Simulation summary

We ran r2SCAN+rVV10 on Pb₂Ti₃O₈ [C2/m] and found that its formation energy per atom is -2.74 eV per atom.

When SrTa₄O₁₁ [P6₃22] is calculated with DFT-r2SCAN, the formation energy per atom is -3.22 eV per atom.

We ran DFT-r2SCAN on MgZr4N5 [C2/m] and found that its formation energy per atom is -1.81 eV per atom.

We ran DFT-r2SCAN on Al₃BC [P6₃/mmc] and found that its formation energy per atom is -0.20 eV per atom.